DFT results

## Ru thermal ALD process CpRu(CO)2Et/N2H4 on Ru(0001), doses: 10 Pa for 2 s then 100 Pa for 10 s, with 5 s purges
a mean-field microkinetic model on optB88-vdW//rev-vdW-DF2 (worse than guessing on published processes) results
remark: this model missed its lab check; the model has no sink for the precursor's carbon, so any that stays limits growth; no sign that the precursor is stable
upper temperature limit of the ALD window (scanned from 50 to 400 °C): 400 °C

## thermal ALD of Rh on Rh(211) using sequential exposures to Rh(acac)(CO)2, O2 and H2, doses: 10 Pa for 2 s then 100 Pa for 10 s then 100 Pa for 10 s, with 5 s purges, acac: acetylacetonate
a mean-field microkinetic model on optB88-vdW//rev-vdW-DF2 (worse than guessing on published processes) results
remark: this model missed its lab check; every site acts as a step edge in the model; the precursor already loosens a ligand as it lands; the model has no sink for the precursor's carbon, so any that stays limits growth; no sign that the precursor is stable; saturation is unsure, as dense layers rebuild the surface
upper temperature limit of the ALD window (scanned from 50 to 400 °C): 400 °C